monoclinic indium orthovanadate (C2/m), Nb at the In position (site 1 of 2), 25% Nb substitution | r²SCAN+rVV10 | total spin magnetic moment of the cell 2 μ_B | largest local magnetic moment (spin contribution) 0.674 μ_B
SrIr2P2 (P32), Fe at the Ir position (site 1 of 2), 1 out of 18 | r2SCAN meta-GGA | total spin magnetic moment of the cell 1 μ_B | largest local magnetic moment (spin contribution) 1.638 μ_B